DFT results

ScB2N3 (space group Amm2) by revPBE -> conduction-band effective mass 1.01 m0
Ba3Zr2TiO9 (space group P4/mmm) by DFT (PBEsol) -> conduction-band effective mass 0.69 m0
Cs3AuTe (space group P6_3/mmc) by DFT (PBEsol) -> conduction-band effective mass 0.58 m0
Mg2Zn3O5 (space group R3m), -3% uniaxial strain along [0001], other dimensions held by mBJ -> conduction-band effective mass 0.38 m0
As2O5 (space group Fdd2), ε_biax = -2.4% in the (100) plane by DFT (PBEsol) -> conduction-band effective mass 0.44 m0
HfWO5 (space group I4mm) by DFT (PBE) -> conduction-band effective mass 0.46 m0
ScSn2BiO6 (space group Imm2), ε_biax = -3% in the (001) plane by DFT (PBE) -> conduction-band effective mass 0.63 m0
Sn4S5Se3 (space group R3m) by DFT (PBEsol) -> conduction-band effective mass 0.33 m0
GeSi5N8 (space group Pm), +1.5% biaxial strain in the (001) plane, other dimensions held by GFN1-xTB (tight binding) -> conduction-band effective mass 0.94 m0
K2NaGaAs2 (space group Ibam), ε_biax = -1% in the (001) plane by SCAN -> conduction-band effective mass 0.15 m0
marcasite-type RuAs2 (space group Pnnm), +0.75% uniaxial strain along [010] by r2SCAN meta-GGA -> conduction-band effective mass 0.77 m0
Ge3Si3N8 (space group P3), +3% biaxial strain in the (11-20) plane by DFT (PBEsol) -> conduction-band effective mass 0.36 m0
Sc2Ge2Te5 (space group P-3m1) by DFT-LDA -> conduction-band effective mass 0.44 m0
Ga2AlBAs4 (space group Pmm2) by r²SCAN+D4 (remark: doubtful) -> conduction-band effective mass 0.20 m0
SnO2 (space group Fd-3m) by DFT (PBEsol) -> conduction-band effective mass 0.32 m0; vs observed: SnO2 (P42/mnm): electron mass = 0.3 m_e (density-of-states)
GeS, 2D slab by DFT-LDA -> conduction-band effective mass 0.17 m0
SnPbO3 (space group Amm2) by DFT-LDA -> conduction-band effective mass 0.28 m0
Ca2TiSnO6 (space group P4/mmm), in the unit cell of Pb2TiSnO6 by SCAN (remark: doubtful) -> conduction-band effective mass 0.72 m0
α-LiGaO2 by r2SCAN meta-GGA -> conduction-band effective mass 0.42 m0
Li2HfWO6 (space group R3), +1.5% shear strain between [0001] and [1-100] by DFT (PBE) (remark: doubtful) -> conduction-band effective mass 1.21 m0
LaAgTa2O7 (space group I-4m2), [110] axis strained by -3%, remaining dimensions unchanged by r²SCAN+D3(BJ) -> conduction-band effective mass 0.54 m0
19H-SiC (space group P3m1), ε_biax = -1.2% in the (0001) plane by DFT (PBE) -> conduction-band effective mass 0.40 m0; vs observed: unstrained SiC (phase not stated): electron mass = 0.6 m_e
ScCu2InO4 (space group C2/m) by DFT-LDA -> conduction-band effective mass 0.50 m0
Mg7ZnO8 (space group P2/m) by DFT (PBE) -> conduction-band effective mass 0.34 m0
HfZr2O6 (space group I4/mmm) by DFT (PBE) -> conduction-band effective mass 0.88 m0
WMo3S3Te5 (space group Cm), applied [010]–[001] shear of +1.2% by r²SCAN+rVV10 -> conduction-band effective mass 0.62 m0
ZrGeSi2O8 (space group P3) by GLLB-SC -> conduction-band effective mass 0.80 m0
InGaAl2O6 (space group R3), ε_biax = +1.2% in the (0001) plane by DFT (PBE) -> conduction-band effective mass 0.28 m0
W4S5Se3 (space group Pm) by r2SCAN meta-GGA (remark: doubtful) -> conduction-band effective mass 0.76 m0
Y2HfSiO7 (space group Cm) by BLYP+U -> conduction-band effective mass 0.50 m0
Cd5Zn2SSe6 (space group R3m), ε_biax = +4.5% in the (10-10) plane by DFT (PBEsol) (remark: doubtful: the gap is so narrow that the bands may be inverted) -> conduction-band effective mass 0.05 m0
Ba2TiSnO6 (space group Amm2), [001] axis strained by +2%, remaining dimensions unchanged by DFT (PBE) -> conduction-band effective mass 0.46 m0